{"compound": "amorphous In-Zn oxide (In:Zn = 5:1)", "system": "H atom (neighbours In at 1.89 Å (which has 5 O), In at 1.98 Å (5 O), In at 2.00 Å (5 O); nearest O at 2.39 and 2.39 Å) at an O vacancy with one H 4.1 Å away (charge +1; as H on metal; the missing O was bonded to 4 In; the metals nearest to the vacant site are In at 2.2 Å, In at 2.3 Å, In at 2.5 Å, In at 2.7 Å and Zn at 2.9 Å)", "method": "HSE06 on r2SCAN geometries", "remark": "such values missed their lab check, which had only other elements; a learned potential made the glass", "quadrupolar coupling C_Q(²H) [MHz]": -0.044, "η (EFG)": 0.43}
{"compound": "amorphous In-Ga-Zn oxide (In:Ga:Zn = 1:2:1)", "system": "O atom (bonded to 3 Ga; 3.76 Å from the defect) at interstitial H (charge -1; as a hydroxyl; nearest metals In at 2.7 Å, In at 2.9 Å, Ga at 3.1 Å, Ga at 3.2 Å and In at 3.2 Å)", "method": "HSE06 on r2SCAN geometries", "remark": "such values missed their lab check; a learned potential made the glass; metals trap two of the electrons, and in HSE06 such forms are almost never as stable as charge +1; includes a lasting rearrangement of the glass", "¹⁷O quadrupolar coupling constant C_Q [MHz]": 5.12}
{"compound": "H_i in a-In-Sn-Zn-O (In:Sn:Zn = 4:1:1)", "system": "model 6 (150 atoms/cell)", "method": "r2SCAN + transition-state theory", "remark": "a learned potential made the glass; the activation energy is too high, to judge by measurements on In-Ga-Zn oxides", "E_a of defect diffusion in charge state +1, 100–400 °C [eV]": 1.39, "log₁₀(D₀ / cm² s⁻¹) for charge state +1, 100–400 °C": -1.1}
{"compound": "non-crystalline In-Zn oxide of metal composition In:Zn = 2:1", "system": "Zn atom (neighbours O at 2.00, 2.03, 2.10 and 2.13 Å; H at 1.91 Å; nearest metal In at 2.97 Å; 1.91 Å from the defect) at interstitial H (charge -1; as H on metal; nearest metals Zn at 1.9 Å, In at 2.0 Å, Zn at 2.1 Å, Zn at 2.8 Å and In at 3.3 Å)", "method": "LAK on r2SCAN geometries", "remark": "such values missed their lab check; a learned potential made the glass; usually not the lowest form at this charge; the sign means little, as η is near 1", "⁶⁷Zn quadrupole coupling C_Q (eQV_zz/h) [MHz]": 19.2, "η (EFG)": 0.97}
{"compound": "CH₃NCCH* dissociating to CH₂NCCH* + H* on Al/Cu-terminated θ-CuAl₂(101)", "method": "optB88-vdW//rev-vdW-DF2", "remark": "not checked against measurements", "ΔE of reaction with adsorbates at infinite separation [eV]": 0.60}
{"compound": "Ta(CH₃)₂(NH)Cl₂* + H* → Ta(CH₃)(NH)Cl₂* + CH₄* on the N-terminated ε-TaN(101̄1) surface", "method": "harmonic transition-state theory on r2SCAN+rVV10//rev-vdW-DF2", "remark": "the same calculation in rev-vdW-DF2 missed its lab check on barriers; a lower path, on which other bonds change too, may exist; the barrier may be far too high, as the path may not begin at the reactant's lowest pose", "log10 of the forward reaction rate per site in s⁻¹ at unit coverages and 200 °C": -9.9, "log10 of the forward reaction rate per site in s⁻¹ at unit coverages and 300 °C": -5.8, "log10 of the forward reaction rate per site in s⁻¹ at unit coverages and 400 °C": -3.0}
{"compound": "gas-phase reaction LaCp2Et → LaCp2 + Et", "method": "PBE0-D3(BJ)", "remark": "not checked against measurements", "reaction entropy change at 298 K, 1 bar [J/(mol K)]": 175}
{"compound": "Ir", "space_group": "Fm3̄m", "system": "atomic hydrogen adsorbed on the (111) surface, unreconstructed vicinal (332), close-packed B-type steps (triangular microfacet), terrace width 12.5 Å, one H per 8.1 Å of step length, H at a step site bound to 1 step-edge Ir", "method": "DFT (PBEsol)", "z − z(unrelaxed step edge) [Å]": 1.54, "in-plane offset Δx from the unrelaxed step edge in the step-down direction [Å]": 0.00, "nearest H–Ir separation [Å]": 1.61}
{"compound": "H/Si(110) at 1 ML on top Si sites, with an excess of 6.4 H per nm²", "system": "recoil ejection of H from the surface, outward normal impulse on an outermost hydrogen atom bound to 1 surface silicon atom, 1.25 nm² simulation cell at 0 K", "method": "r2SCAN meta-GGA", "pre-recoil H–Si bond distance between the kicked species and the surface [Å]": 1.49, "net atomic charge from Bader analysis of the H atom about to be kicked [e]": -0.63}
{"compound": "the product complex of the gas-phase ligand exchange Ti(N(CH3)2)4 + AlI3 → Ti(N(CH3)2)3I + Al(N(CH3)2)I2", "system": "singlet", "method": "PW6B95-D3(BJ)//ωB97X-D3(BJ)", "remark": "not checked against measurements", "relative enthalpy at 298 K (vs. separated reactants) [kJ/mol]": -229.0}
{"compound": "InGaZnO₄ quenched into the amorphous state at 3 K ps⁻¹", "system": "O atom (bonded to 1 In, 1 Ga and 1 Zn; 3.15 Å from the defect) at an O vacancy (charge 0; the missing O was bonded to 1 In, 1 Ga and 1 Zn; nearest metals Ga at 1.6 Å, Zn at 1.6 Å, In at 1.9 Å, Ga at 3.5 Å and Ga at 3.6 Å)", "method": "r2SCAN meta-GGA", "remark": "such values missed their lab check; a learned potential made the glass", "¹⁷O quadrupolar coupling constant C_Q [MHz]": 3.74, "η (EFG)": 0.29}
{"compound": "Al_3 on TiN(111):NH, with NH in all sites of the next N layer", "method": "r2SCAN+rVV10", "remark": "an idealized termination; this method missed its lab check; reactions weren't searched for, so a lower one may exist", "energy of a surface-bond-breaking form relative to the ground-state intact form [eV]": -1.93}
{"compound": "the aqueous cleavage of the Zn-O bond of Zn(OH)(H2O)2-OIn(OH)2(H2O) (a cluster model of an oxide of In, Ga, Zn or Sn, such as IGZO or ITO) by oxalic acid", "system": "3 further explicit waters, etchant at 1 mol/L, a path on which the metal first binds the new group", "method": "r2SCAN-D4/SMD//B3LYP-D4", "remark": "this method missed its lab check; includes the metal's uptake of water; the metal may hold too few waters; forms with a further bridge, which can be much lower, were left out", "free energy of the product complex with respect to the isolated reactants at 25 °C [kJ/mol]": -98.8}
{"compound": "gas-phase dissociation ScCl2(NHtBu) → ScCl2 + NHtBu", "method": "PBE0-D3(BJ)//ωB97X-D3(BJ)", "remark": "not checked against measurements", "0 K bond dissociation energy [eV]": 4.17}
{"compound": "m-ZrO₂", "system": "Cl substituting for O neighboring Nb substituting for Zr (Cl_O–Nb_Zr), charge -1, spin 1/2, on the O site with 3 Zr at a mean 2.09 Å, about C1 symmetry, nucleus: Cl with 1 Nb at 2.39 Å, 2 Zr at 2.45 to 2.61 Å and 3 O at 2.64 to 2.72 Å, part of the defect, 2.39 Å from the atom with the most spin", "method": "r2SCAN on HSE06 geometries", "remark": "the isotropic part lacks core polarization; in a test radical the isotropic part was over 25% off the all-electron value", "isotropic part of the ³⁵Cl hyperfine interaction [MHz]": 1.86, "³⁵Cl dipolar hyperfine constant T (A∥ = a_iso + 2T) [MHz]": -0.82}
{"compound": "SiO2 on 4H-SiC(1-100)", "system": "Si atom (bonded to 3 C at 1.83 to 1.88 Å and 1 Si at 2.25 Å; bonded to the added Si; 1.3 Å into the 4H-SiC from the interface) at Si on C's site (charge 0; 0.2 Å into the amorphous SiO2 from the interface) in a stack", "method": "HSE06 hybrid DFT", "remark": "one small model of the interface", "IAO partial charge on Si in the ground state [e]": 0.76}
{"compound": "amorphous In-Ga-Zn-O (In:Ga:Zn = 1:1:2)", "system": "nearest metal to an H on metal at an O vacancy holding one H (charge -1; with two electrons trapped on metals)", "method": "HSE06 ΔSCF on r2SCAN geometries", "remark": "not checked against measurements; a learned potential made the glass; most sites may ionize in a larger cell; some sites include a lasting rearrangement of the glass; most sites are probably less stable than at charge +1", "intersite spread in the chemical shift of the Ga 2p photoelectron binding energy (1σ, restricted to the 10 sites where that atom is Ga) [eV]": 0.27}
{"compound": "MoSi₂", "space_group": "I4/mmm", "system": "La substituting for Mo (La_Mo)", "method": "optB86b-vdW on r2SCAN geometries", "remark": "not checked against measurements; may not be converged with the cell's size", "heat of solution of lanthanum (references: bulk La and bulk Mo) [eV]": 6.27}
{"compound": "Si0.5Ge0.5(100), with OH on each dimer's Si and H on its Ge, on alternate sides of the row", "system": "recoil ejection of Si(OH) from the surface, kick along the outward normal to the group Si(OH) as a whole, which has 2 Si-Si and 1 Si-Ge bonds to the surface and whose Si lies 2.18 Å below the highest atom, 1.22 nm² cell at 0 K", "method": "r2SCAN meta-GGA", "mean length of its Si–Si bonds with the surface prior to the kick [Å]": 2.35, "pre-recoil Si–Ge bond distance between the kicked species and the surface [Å]": 2.47, "Si–O distance inside the group before the recoil kick [Å]": 1.66, "O–H distance inside the group before the recoil kick [Å]": 0.96, "net Bader charge on the group before the kick [e]": 0.11}
{"compound": "amorphous HfO2 with 6.7 OH per nm², then modified (OH replaced by F: 3.3 per nm²)", "system": "recoil ejection of F from the surface, kick along the outward normal to the F atom, which has 2 F-Hf bonds to the surface and lies 1.93 Å below the highest atom, 1.19 nm² cell at 0 K", "method": "r2SCAN molecular dynamics", "remark": "not checked against measurements; the fragment may still share charge with the slab where its flight was stopped; a learned potential made the glass", "threshold energy for recoil ejection [eV]": 9.63, "threshold recoil energy / frozen-atom removal energy": 1.26}
{"compound": "pristine β-Si₃N₄(0001)", "system": "C atom (in C12H9Co2O6; bonded to O and Co; C-O 1.14 Å, C-Co 1.77 Å; one of 3 alike) of reacted dicobalt hexacarbonyl tert-butylacetylene (split into C12H9Co2O6 (on N and Si) and H (on N)), adsorbed at an areal density of 0.67/nm²", "method": "r2SCAN on r2SCAN+rVV10 geometries", "remark": "the surface is metastable, as it has a lower form; other products may be lower; less sure, as electrons probably drifted into a level that the hole pulls down", "Bader charge on C in the core-hole state, including the charge of the hole [e]": 0.42, "screening electrons gained by the adsorbate with the core hole (Bader count, which overstates charge transfer)": 0.27}
{"compound": "PtAl₂", "space_group": "Fm3̄m", "system": "cubic fluorite, constant equitriaxial tension of 2 GPa plus stretching along [100], other σ components relaxed, Δσ and Δε taken from the equitriaxial state", "method": "r2SCAN meta-GGA", "remark": "past the first instability in r2SCAN", "transverse strain perpendicular to the loading direction and to [010] at 10% tensile strain [%]": -3.6, "transverse strain perpendicular to the loading direction and to [010] at 12.5% tensile strain [%]": -4.5, "transverse strain perpendicular to the loading direction and to [010] at 15% tensile strain [%]": -5.4, "transverse strain perpendicular to the loading direction and to [010] at 17.5% tensile strain [%]": -6.2, "transverse strain perpendicular to the loading direction and to [010] at 20% tensile strain [%]": -6.9, "transverse strain perpendicular to the loading direction and to [010] at 22.5% tensile strain [%]": -7.5}
{"compound": "MoOCl₃* → MoOCl₂* + Cl* on Mo(110) precovered with 10.7 Si/nm²", "system": "cell cross-section 1.12 nm^2", "method": "r2SCAN+rVV10//rev-vdW-DF2", "remark": "the same calculation in rev-vdW-DF2 missed its lab check on clean surfaces' barriers", "saddle-point energy with respect to the gaseous reactant [eV]": -2.47, "change in transition-state energy from the clean surface, with both energies relative to the gas [eV]": 3.10}
{"compound": "an O vacancy near the interface of orthorhombic HfO2(100) on amorphous SiO2", "system": "1.9 Å into the amorphous SiO2 from interface 1, total charge +1, reaction: Si-H-Si → Si-Si + H on a nearby anion", "method": "r2SCAN meta-GGA", "remark": "one path at one site in one model; not checked against measurements", "forward activation energy [eV]": 1.50, "activation energy for the reverse reaction, E_a,r [eV]": 3.32, "reaction energy [eV]": -1.81}